compound  space group  system  theory  outward relaxation relative to the bulk-terminated position [Å]  lateral displacement relative to the bulk-terminated position [Å]  Bader charge [e]  closest Si-Co contact [Å]
CoSi2  Fm-3m  (211) surface, fluorite-type structure, 16.3 Å slab, relaxed in the 1×1 cell, cut between atomic planes 1.08 Å apart, with Co and Si outermost on both sides, for the Si atom 0.01 Å below the outermost atom  r2SCAN  -0.23  0.49  0.28  2.276